Simulation summary

Calculations on the In-O bond-breaking reaction in wet etching of In silicate by aqueous H3PO4 (cluster model In(OH)2(H2O)-OSi(OH)3) (explicit solvation by 3 further H2O, 1 mol dm⁻³ etchant, mechanism in which the metal first coordinates the new ligand) with ωB97M-V/C-PCM//B3LYP-D4 (remark: this method missed its lab check; the change with temperature is unreliable; the metal has fewer neighbors than in many solids, so may react far more easily than its film; the metal may hold too few waters; ωB97M-V's barriers on metals are below measured ones; forms with a further bridge, which can be much lower, were left out) yield a log10 of the Eyring rate per bond in s⁻¹ (80 °C, 1 mol/L of etchant) of 7.6 and a log10 of the Eyring rate per bond in s⁻¹ (160 °C, 1 mol/L of etchant) of 8.7.
Calculations on the attack of the HO2⁻ anion on the Si-N bond of the silicon nitride model cluster SiH(OH)2-NHSiH3 in aqueous solution, cleaving it with the O-O bond of the anion preserved (extra explicit waters: 3, etchant: 1 M, mechanism: associative) with r2SCAN-D4/SMD//B3LYP-D4 (remark: this method missed its lab check; the change with temperature is unreliable; ωB97M-V's Si-N barriers are far below those from measured etch rates) yield a log10 of the Eyring rate per bond in s⁻¹ (80 °C, 1 mol/L of etchant) of 7.6.